Calculated properties

According to r2SCAN, Ga2SiS (space group I-42d) has a lattice thermal conductivity κ$_{a}$ at room temperature from r2SCAN BTE calculations of 12.95 W/(m K), a b-axis lattice thermal conductivity at room temperature from the Boltzmann transport equation with r2SCAN of 12.95 W/(m K), a κ$_{L}$,c(300 K) from DFT (r2SCAN) + phonon BTE of 13.41 W/(m K), a κ-weighted median phonon MFP (r2SCAN, BTE, 300 K) of 180.1 nm, a mean κ$_{lat}$ at room temperature with no phonon–isotope scattering (r2SCAN phonon BTE) of 13.29 W/(m K) and a 4-phonon to total scattering rate ratio for heat-carrying modes (phonon BTE, r2SCAN, 300 K) of 9.0 %.

According to r2SCAN, Ag$_{2}$ZnSiTe$_{4}$ (space group I$\bar{4}$) has a lattice thermal conductivity κ$_{a}$ at room temperature from r2SCAN BTE calculations of 1.28 W/(m K), a b-axis lattice thermal conductivity at room temperature from the Boltzmann transport equation with r2SCAN of 1.28 W/(m K), a κ$_{L}$,c(300 K) from DFT (r2SCAN) + phonon BTE of 1.21 W/(m K), a κ-weighted median phonon MFP (r2SCAN, BTE, 300 K) of 60.1 nm, a mean κ$_{lat}$ at room temperature with no phonon–isotope scattering (r2SCAN phonon BTE) of 1.28 W/(m K) and a 4-phonon to total scattering rate ratio for heat-carrying modes (phonon BTE, r2SCAN, 300 K) of 22.6 %.

At the r2SCAN level, BaSr$_{2}$O$_{3}$ (space group P$\bar{3}$m1) shows a lattice thermal conductivity κ$_{a}$ at room temperature from r2SCAN BTE calculations of 4.23 W/(m K), a b-axis lattice thermal conductivity at room temperature from the Boltzmann transport equation with r2SCAN of 4.23 W/(m K), a κ$_{L}$,c(300 K) from DFT (r2SCAN) + phonon BTE of 4.14 W/(m K), a κ-weighted median phonon MFP (r2SCAN, BTE, 300 K) of 18.7 nm, a mean κ$_{lat}$ at room temperature with no phonon–isotope scattering (r2SCAN phonon BTE) of 4.21 W/(m K) and a 4-phonon to total scattering rate ratio for heat-carrying modes (phonon BTE, r2SCAN, 300 K) of 10.7 %.

At the r2SCAN level, AgIn$_{3}$As$_{2}$Se$_{2}$ (space group P$\bar{4}$m2) (remark: without scattering by electrons) shows a lattice thermal conductivity κ$_{a}$ at room temperature from r2SCAN BTE calculations of 2.59 W/(m K), a b-axis lattice thermal conductivity at room temperature from the Boltzmann transport equation with r2SCAN of 2.59 W/(m K), a κ$_{L}$,c(300 K) from DFT (r2SCAN) + phonon BTE of 1.20 W/(m K), a mean κ$_{lat}$ at room temperature with no phonon–isotope scattering (r2SCAN phonon BTE) of 2.13 W/(m K) and a maximum directional lattice thermal conductivity at room temperature from the Boltzmann transport equation with r2SCAN of 2.59 W/(m K).